Simulation summary

| Compound | Case | Functional | Remark | Initial-state ΔBE(O 1s) vs. the O mean in the defect-free film [eV] | Initial-state O 1s core-level binding energy shift relative to the same atom in the defect-free structure [eV] |
|---|---|---|---|---|---|
| InGaZnO₄ (amorphous, quench rate = 3 K/ps) | O atom (bonded to 1 In, 1 Ga and 2 Zn; 3.44 Å from the defect) at an O vacancy (charge +2; the missing O was bonded to 2 Ga and 1 Zn; nearest metals Ga at 1.9 Å, Zn at 1.9 Å, Ga at 2.0 Å, Zn at 3.2 Å and Zn at 3.3 Å) | DFT-r2SCAN | not checked against measurements; a learned potential made the glass; without the cell's charged background, about 0.2 eV higher per unit of positive charge; with the core hole its sign may differ | 0.33 | -0.31 |